Computed values

The (01-12) surface of CrVO3 (R3c) was studied in r2SCAN+U (remark: with the H2O split), where its adsorption energy of H2O on a metal or metalloid ion equals -1.36 eV and its adsorption energy of CO on a metal or metalloid ion less that of H2O equals 0.44 eV.
The (100) facet of zircon GdVO₄ was studied in r2SCAN+U, where its adsorption energy of H2O on a metal or metalloid ion equals -0.83 eV, its adsorption energy of CO on a metal or metalloid ion equals -0.36 eV and its adsorption energy of CO on a metal or metalloid ion less that of H2O equals 0.47 eV.
Within r2SCAN+U, the (010) facet of γ-Fe₂WO₆ (on: cation) is found to have an adsorption energy of H2O on a metal or metalloid ion of -1.07 eV.
Within DFT (r2SCAN), the (100) facet of InIr₂O₆ (P2₁/m) (remark: with the H2O split) is found to have an adsorption energy of H2O on a metal or metalloid ion of -1.37 eV and an adsorption energy of H2O on a metal or metalloid ion less that of NH3 of -0.08 eV.